WC predicts that orthorhombic CoCuPt8 (#65) (remark: doubtful: it includes the strain energy of another functional's geometry) has a mixing enthalpy with respect to I4/mmm CoPt4 and I4/mmm CuPt4 of 26.11 meV atom⁻¹.